Simulation summary

Q: What does DFT-r2SCAN give for AlRu₅Ta₂Ti₂ [Amm2, No. 38] (-2% [001] uniaxial strain)?
A: The longest Ru bond length in the first coordination shell is 3.121 Å and the average transverse strain is 0.637 %.

Q: What does DFT-r2SCAN give for NiCo₂RuSi₈ [Pmmm, No. 47]?
A: The longest Ru bond length in the first coordination shell is 2.426 Å.